First-principles data

## La$_{2}$AuGa (space group Amm2)
r²SCAN results
total magnetic moment per atom: 0.03 μB/atom

## Sc$_{6}$Si$_{2}$SeS$_{3}$ (space group C2/m)
r²SCAN results
ω$_{p}$: 3.79 eV
root mean square (RMS) electron velocity on the Fermi surface: 5.94 ×10⁵ m/s
ρ$_{0λ}$ product: 21.2 ×10⁻¹⁶ Ω m²
plasma frequency along the direction where it is lowest: 3.36 eV
largest principal value of ω$_{p}$: 4.01 eV
product of resistivity and electron mean free path along the most favourable axis: 18.7 ×10⁻¹⁶ Ω m²